Simulation summary

Crystal & Symmetry & Theory & Result \\
\hline
tetragonal Rb3Ag2F6 & I4/mmm, #139 & r2SCAN & magnetic moment 0.00 μ_B/atom \\
monoclinic LuMoO4 & C2/c, #15 & Boltzmann equation in r²SCAN & fractional contribution of intermode tunnelling to κph at T = 300 K from the phonon Boltzmann equation in r2SCAN 5.81 %; mean relative phonon linewidth at 300 K (BTE, r2SCAN) 2.22 % \\
tetragonal Ga2SiTe & I-42d, #122 & at 0 K, r²SCAN & largest linear electro-optic coefficient at constant strain 4.46 pm/V; clamped n³r/ε in the optimal direction (ε parallel to the applied field) 13.10 pm/V; highest clamped EO figure of merit n³r 192.2 pm/V \\
hexagonal Ti5ZnGa3 & P63/mcm, #193 & r2SCAN & transport spin polarization (negative if minority spins dominate) 0.00 %; minimum plasma energy ħω_p over all directions 1.35 eV; largest plasma energy ħω_p along any direction 2.84 eV; ρ0λ 26.7 10⁻¹⁶ Ω m²; ρλ along the best axis 14.2 10⁻¹⁶ Ω m²; highest ρλ among the transport axes 48.0 10⁻¹⁶ Ω m² \\